Computed values

| formula | system | theory | remark | defect-induced band shift relative to the Fermi level in cation plane 7 [eV] | defect-induced band shift relative to the Fermi level in cation plane 8 [eV] |
|---|---|---|---|---|---|
| wurtzite AlN(0001) film sandwiched between O-terminated RuO2(101) electrodes under short-circuit conditions | 8 cation planes thick, rutile RuO2 strained to fit the film, single domain, polarized from bottom to top, with one N vacancy in the outermost layer at the bottom interface, one per 50 Å², neutral cell, planes counted from the interface that the polarization points away from | r2SCAN+rVV10 | not checked against measurements; an electrode reconstructed; the defect may be spread over several sites | -0.04 | -0.01 |
| Pt(111)/w-Al0.67Sc0.33N(0001)/Pt(111) capacitor in short circuit | 8 cation planes thick, ordered alloy with zigzag chains of the rarer cation, fcc Pt strained to fit the film, abrupt single-domain model, polarized from bottom to top, with one added H atom in the layer of cation plane 7 from the bottom, one per 55 Å², neutral cell, planes counted from the interface that the polarization points away from | r2SCAN+rVV10 | not checked against measurements | -0.64 | -0.25 |
| a shorted capacitor of polar (Pca21) Hf0.5Zr0.5O2 (001) between W(110) electrodes | 8 cation planes thick, ordered alloy, bcc W strained to fit the film, abrupt single-domain model, polarization counted from cubic fluorite, polarized from bottom to top, with one added H atom between cation planes 6 and 7 from the bottom, one per 79 Å², neutral cell, planes counted from the interface that the polarization points away from | r2SCAN+rVV10 | not checked against measurements | -0.26 | -0.01 |